Crystal & Symmetry & Method & Remark & Enthalpy of formation [eV per atom] \\
\hline
tetragonal Ni3Ag3Sb2 & P4mm & GGA-PBE & doubtful: it includes the strain energy of another functional's geometry & 0.06 \\
ScCu2GaO4 & P-3m1 & MACE-MPA-0 (machine-learned potential) & - & -1.97 \\
hexagonal WCrSe4 & P-6m2 & GGA-PBE & doubtful: it includes the strain energy of another functional's geometry & -0.48 \\
monoclinic Ta3NbC4 & C2/m & r²SCAN & - & -0.72 \\